[DFT-HSE06] tin(IV) selenide (I-42d): onset of the high-absorption region (α ≥ 10/μm) = 2.758 eV, reflectivity at 589 nm = 23.40 %, refractive index at a wavelength of 589 nm = 2.874, k at 589 nm = 0.004, refractive index at a wavelength of 193 nm = 1.807, k at 193 nm = 1.729; vs experiment: SnSe2 (P-3m1): refractive index 2.88 (along c)
[DFT-PBEsol] CuBSeS (P-4), 2 + 2 superlattice: onset of the high-absorption region (α ≥ 10/μm) = 2.683 eV, reflectivity at 589 nm = 31.96 %, refractive index at a wavelength of 589 nm = 3.601, k at 589 nm = 0.045, refractive index at a wavelength of 193 nm = 2.749, k at 193 nm = 1.815
[mBJ] KScO2 (P63/mmc): onset of the high-absorption region (α ≥ 10/μm) = 5.823 eV, reflectivity at 589 nm = 8.779 %, refractive index at a wavelength of 589 nm = 1.842, k at 589 nm = 0.000, refractive index at a wavelength of 193 nm = 2.054, k at 193 nm = 0.747
[DFT-HSE06] potassium peroxide (Cmce): onset of the high-absorption region (α ≥ 10/μm) = 4.968 eV, reflectivity at 589 nm = 4.953 %, refractive index at a wavelength of 589 nm = 1.573, k at 589 nm = 0.000, refractive index at a wavelength of 193 nm = 1.676, k at 193 nm = 0.129
[DFT-HSE06] tetragonal BaTiO3 (P4mm) (remark: doubtful: two programs disagree under PBEsol): onset of the high-absorption region (α ≥ 10/μm) = 4.376 eV
[DFT-r2SCAN] CaMgPN3 (Cm), superlattice, 1/1 stacking: onset of the high-absorption region (α ≥ 10/μm) = 4.582 eV, reflectivity at 589 nm = 13.12 %, refractive index at a wavelength of 589 nm = 2.135, k at 589 nm = 0.000, refractive index at a wavelength of 193 nm = 2.505, k at 193 nm = 0.871
[DFT-PBEsol] RbCuC2 (P4_2/mmc): onset of the high-absorption region (α ≥ 10/μm) = 2.249 eV, reflectivity at 589 nm = 20.24 %, refractive index at a wavelength of 589 nm = 2.620, k at 589 nm = 0.186, refractive index at a wavelength of 193 nm = 1.562, k at 193 nm = 0.526
[DFT-r2SCAN] indium(III) nitride (P4_2/mnm): onset of the high-absorption region (α ≥ 10/μm) = 1.996 eV, reflectivity at 589 nm = 19.71 %, refractive index at a wavelength of 589 nm = 2.480, k at 589 nm = 0.494, refractive index at a wavelength of 193 nm = 1.940, k at 193 nm = 0.994; vs experiment: InN (P63mc): refractive index 3.05